First-principles data

crystal  case  theory  remark  result
amorphous phase of In-Ga-Zn-O with 3:2:1 cation stoichiometry  O atom (bonded to 2 In and 1 Ga; 2.48 Å from the defect) at interstitial H (charge -1; as a hydroxyl; nearest metals Ga at 2.4 Å, Ga at 2.5 Å, Zn at 2.5 Å, In at 2.7 Å and In at 2.7 Å)  LAK on r2SCAN geometries  such values missed their lab check; a learned potential made the glass; it may ionize in a larger cell; metals trap two of the electrons, and in HSE06 such forms are almost never as stable as charge +1  quadrupole coupling C_Q of ¹⁷O 4.11 MHz
amorphous gallium zinc oxide with an atomic Ga:Zn ratio of 2:1  O atom (neighbours Ga at 1.90 Å (which has 4 O), Ga at 1.94 Å (4 O), Zn at 2.00 Å (4 O); 1.95 Å from the defect) at an O vacancy (charge +2; the missing O was bonded to 2 Ga and 1 Zn; nearest metals Zn at 1.8 Å, Ga at 2.1 Å, Ga at 2.6 Å, Zn at 3.0 Å and Ga at 3.3 Å)  HSE06 on r2SCAN geometries  such values missed their lab check; a learned potential made the glass  quadrupole coupling C_Q of ¹⁷O 5.32 MHz; field-gradient asymmetry η 0.76